DFT results

Crystal & Symmetry & System & Method & Result \\
\hline
Cd$_{5}$Hg$_{2}$Te$_{7}$ & Cm, No. 8 & Se$_\text{Te}$ (site 3 of 7), 1/21 substitution & DFT-HSE06 & theoretical largest gap near E$_{F}$ 0.827 eV; theoretical electronic gap between occupied and empty levels 0.827 eV \\
La$_{5}$AgIn$_{4}$ & P4/mmm, No. 123 & (110) slab, film 10.4 angstroms in thickness & BEEF-vdW & workfunction 3.08 eV \\